DFT results

With rev-vdW-DF2, we obtain for Ir(CH2CHCH2) adsorbed on Ir(111) precovered with 5.8 N per nm² (1.03 nm² cell) a minimum Ir-Ir bond length between adsorbate and surface of 2.56 Å, a d_max(Ir-C) within the adsorbate of 2.12 Å, a d_max(C-H) within the adsorbate of 1.10 Å and a length of the longest C-C bond within the adsorbed species of 1.44 Å.